DFT results

Formula & Symmetry & Case & Method & Result \\
\hline
LaMoN$_3$ & P2$_1$/m & (001) in-plane biaxial strain of -2% & HSE06 & computed bandgap 2.29 eV \\
Rb$_2$CaMgSb$_2$ & P-4m2 & -1% uniaxial deformation along [001] & SCAN0 & computed lowest direct bandgap 2.725 eV; total energy per atom referenced to zero strain 0.342 meV atom⁻¹; uniaxial stress σ (positive in tension) -0.264 GPa \\